Computed values

rev-vdW-DF2 run on clean W(110), ordered monolayer of the thiol C2H6S (R-SH → RS* + ½ H2, R = ethyl), 3.54 molecules per nm², 1 per cell (remark: this kind of calculation missed its lab check) finished: monolayer thickness (from the uncoated surface's top atom to the molecules', not counting H) = 3.8 Å
r²SCAN+rVV10 run on a regular Ga-O bond near the interface of amorphous HfO2 on amorphous InGa3Zn2O8, 1.6 Å into the amorphous InGa3Zn2O8 from interface 2, total charge 0, reaction: among the atoms of Ga-O + H2, a step that breaks Ga-O, In-O, In-O, Hf-O, Hf-H and H-H and forms In-H, O-Hf and O-H (remark: one path at one site in one model; a more direct path may be much lower; the products have a lower arrangement; not checked against measurements) finished: reverse barrier = 0.16 eV
transition-state theory on RPBE run on a single Co adatom on Co(0001) under 3% of biaxial tension (remark: not checked against measurements; only a scale, as the barrier is under 3 kT) finished: rate per path of hopping in the easiest direction (400 °C) = 2.5e+11 s⁻¹
r²SCAN on HSE06 geometries run on C in Fd-3m, #227, B-vacancy complex (VC–BC), charge -1, spin 1, about C3v symmetry finished: net spin on all the B atoms = -0.09 electrons, net spin on all the C atoms = 2.09 electrons
LAK + Boltzmann transport with a constant mean free path run on MnP-type PtGe in Pnma, #62, r2SCAN structure, axes b < a < c (remark: the same calculation in r2SCAN missed its lab check; the mean Hall coefficient's sign depends on the scattering that is assumed) finished: ordinary weak-field Hall coefficient at 295 K (negative if electron-like) (field along a) = 0.283 ×10⁻¹⁰ m³/C, ordinary weak-field Hall coefficient at 295 K (negative if electron-like) (field along b) = -3.47 ×10⁻¹⁰ m³/C, ordinary weak-field Hall coefficient at 295 K (negative if electron-like) (field along c) = 0.274 ×10⁻¹⁰ m³/C, ordinary weak-field Hall coefficient at 295 K (negative if electron-like) (averaged over directions) = -0.972 ×10⁻¹⁰ m³/C
rev-vdW-DF2 run on the reaction C2H2* → CHC* + H* on Al-terminated Al3Ta(110) finished: C-H distance in the transition state (breaking bond) = 1.62 Å, magnitude of the transition state's imaginary frequency (rigid slab) = 732 cm-1, net Bader charge on the adsorbate in the transition state = -2.35 e, zero-point correction to the forward barrier = -0.18 eV
r²SCAN+rVV10 run on t-phase (P42/nmc) Hf₀.₅Zr₀.₅O₂ with Y and Ge dopants on 6.25% and 3.12% of the cation sites and compensating vacancies on 1.56% of the O sublattice, stress-free, one quasi-random Zr15Hf14Y2GeO63 cell (remark: not checked against measurements) finished: Hill bulk modulus = 201 GPa, Hill shear modulus = 65 GPa
r²SCAN ΔSCF on r²SCAN+rVV10 geometries run on hydroxylated monoclinic HfO2(-111), with 2.3 terminal OH and 2.3 bridging OH per nm², N atom (bonded to N and O) of intact adsorbed N2O, coverage 0.76 per nm² (remark: not checked against measurements) finished: initial-state part of the N 1s shift (relative to N bonded to N and O in gaseous N2O) = 0.47 eV
r2SCAN meta-GGA run on In-Ga-Zn oxide (amorphous, 2:1:3 metal atomic ratio), O atom (bonded to 1 In and 3 Zn; 2.90 Å from the defect) at an O vacancy holding one H (charge -1; as H on metal; the missing O was bonded to 2 In and 2 Zn; nearest metals Zn at 1.9 Å, In at 1.9 Å, Zn at 2.3 Å, In at 2.6 Å and Zn at 3.7 Å) (remark: such values missed their lab check; a learned potential made the glass; it may ionize in a larger cell; metals trap two of the electrons, and in HSE06 such forms are almost never as stable as charge +1) finished: quadrupole coupling C_Q of ¹⁷O = -2.98 MHz, field-gradient asymmetry η = 0.28
RPBE + transition-state theory with r²SCAN vibrations run on RhSi in Pnma, Rh vacancy (remark: the same calculation in r2SCAN missed its lab check on diffusion in compounds; a lower path may exist) finished: log10 of the defect's own diffusion coefficient in cm²/s at 300 °C (along a) = -21.7
r2SCAN meta-GGA run on t-ZrO₂, substitutional Zn impurity at the Zr site (ZnZr) finished: Bader charge of the Zn atom (defect charge +3) = 1.50 e, Bader charge of the Zn atom (defect charge 0) = 1.41 e, Bader charge of the Zn atom (defect charge -2) = 1.38 e
ωB97M-V//r²SCAN+rVV10 run on amorphous SiO₂ surface with an OH density of 4.1 nm⁻², trimethylaluminium adsorbed, 1.45 nm² cell (remark: not checked against measurements; one patch of a glass that a learned potential made; the slab has a lower form) finished: molecular adsorption energy (negative if bound) = -1.09 eV
r²SCAN on PBEsol geometries run on NiAl in Pm-3m, #221, randomly located carbon interstitial defects (C_i), 6.1 per 100 lattice sites, begun on the site that a learned potential chose (remark: the interstitials may not be on their most stable site; many interstitials left their starting site) finished: density of states at the Fermi level = 0.35 states/(eV atom)
transition-state theory on rev-vdW-DF2//r²SCAN+rVV10 run on bare Mo(110), reaction MoCl5 → MoCl4* + Cl* at a full inhibitor layer of bis(dimethylamino)dimethylsilane (bound by SiMe2(NMe2)2 → SiC6H17N2* + ½ H2; 2.0 per nm²), 1.54 nm² cell, gas at 10 Pa (remark: not checked against measurements; from a constrained structure, not a true saddle; other bonds change too; the inhibitors move aside, over an unknown barrier; with estimated vibrations) finished: log10 of the reverse rate constant in s⁻¹ (400 °C) = 5.5
LAK on r²SCAN geometries run on non-crystalline InGaZnO₄, Zn atom (bonded to 4 O; to 5 O without the defect; 2.67 Å from the defect) at an O vacancy (charge +2; the missing O was bonded to 2 In and 1 Zn; nearest metals In at 2.2 Å, Ga at 2.4 Å, Zn at 2.7 Å, Ga at 3.0 Å and In at 3.0 Å) (remark: such values missed their lab check; a learned potential made the glass) finished: quadrupole coupling C_Q of ⁶⁷Zn = -23.0 MHz
rev-vdW-DF2 run on PtSi(201) slab in Pnma, #62, outer planes as cut: Si/Pt/Pt/Si at depths of 0.0/0.1/1.1/1.2 Å, axes: 5.7 × 3.6 × 6.0 Å (remark: not checked against measurements) finished: work function = 5.30 eV [experiment: PtSi (Pnma): work function 4.97 eV]
DD-r²SCAN run on hexagonal GaN, substitutional Al impurity at the Ga site (AlGa), in its lowest form at each charge (remark: not checked against measurements) finished: lowest principal value of the elastic dipole (positive if it expands the crystal) (charge 0) = -2.7 eV, middle principal value of the elastic dipole (positive if it expands the crystal) (charge 0) = -2.4 eV, highest principal value of the elastic dipole (positive if it expands the crystal) (charge 0) = -2.4 eV
RPBE run on β-LiPb in Pm-3m (remark: the lattice has imaginary phonons at 295 K in one or more functionals) finished: lattice constant a = 3.622 Å [experiment: a = 3.561 Å (B2)]
r2SCAN meta-GGA run on oxygen vacancy with incorporated fluorine near the interface between amorphous HfO₂ and the amorphous In₂O₃ beneath it, 2.4 Å into the amorphous In2O3 from interface 1 (remark: one site in one model; a lower structure may be missing; not checked against measurements) finished: passivation reaction energy (negative if exothermic) exchanging atoms with F2 molecules (Fermi level at mid-gap of amorphous In2O3) = -3.28 eV, passivation reaction energy (negative if exothermic) from HF, releasing 1/2 H2 (Fermi level at mid-gap of amorphous In2O3) = -0.46 eV
transition-state theory on RPBE with PBEsol's prefactor run on a single H adatom on Rh(111) (remark: the same calculation in r2SCAN+rVV10 missed its lab check on barriers; only a scale, as the barrier is under 3 kT) finished: rate per path of hopping in the easiest direction (250 °C) = 1.5e+12 s⁻¹, rate per path of hopping in the easiest direction (400 °C) = 2.5e+12 s⁻¹
r²SCAN+rVV10 run on adsorbed antimony cluster of 4 atoms on clean TiN(100), lowest heaped or upright form finished: shortest Sb-Sb distance within the cluster = 2.81 Å, shortest distance to a surface N atom = 2.85 Å, net Bader charge on the cluster = -0.86 e, net Hirshfeld spin moment on the cluster = 0.0 μB, adhesion energy against the free cluster frozen in this shape (positive if bound) = 3.51 eV
B3LYP-D4/C-PCM with no outer waters run on [Mg(H₂PO₄)(H₂O)₅]+ in water, octahedral, singlet, ligand bound by 1 phosphoryl O, protonated at phosphoryl O ×2; ligand, in any protonation state: phosphate finished: bond length from Mg to the ligand's phosphoryl O = 2.032 Å, shortest bond length from Mg to water = 2.088 Å, longest bond length from Mg to water = 2.119 Å
CCSD(T) with measured sublimation enthalpies and rev-vdW-DF2's formation energy of the solid run on reaction TiCl4(g) + 1/2 [AlCl3]2(g) + 7/2 H2(g) → TiAl(s) + 7 HCl(g) finished: reaction enthalpy at 298 K = 7.18 eV
ωB97X-D3(BJ) run on gaseous SBr⁺, triplet, cation of: sulfur monobromide finished: Hirshfeld charge on the S atom = 0.52 e, Hirshfeld charge on the Br atom = 0.48 e, Hirshfeld spin population on the S atom = 1.42, Hirshfeld spin population on the Br atom = 0.58